Calculated properties

| Compound | System | Method | Remark | (+2/0) charge transition level above the VBM of orthorhombic Hf₀.₅Zr₀.₅O₂ [eV] |
|---|---|---|---|---|
| missing oxygen atom near the interface of o-Hf₀.₅Zr₀.₅O₂(100) on a-SiO₂ | 5.7 Å deep in a-SiO₂, measured from interface 1 | HISS | one site in one model; includes a wider rearrangement of the stack; the same calculation in HSE06 missed its lab check | 3.80 |